Simulation summary

rhombohedral PbCdTe₂ (R3̄m); GGA-PBEsol (remark: doubtful); N(E) within ~0.2 eV of E_F: 0.106 states/eV per atom